ZrMoS₂Te₂ (P3m1, trigonal), niobium incorporated on the molybdenum sublattice (Nb_Mo), 1 in every 4 substituted by LDA => density of states within about 0.4 eV of the Fermi level 0.442 states/eV per atom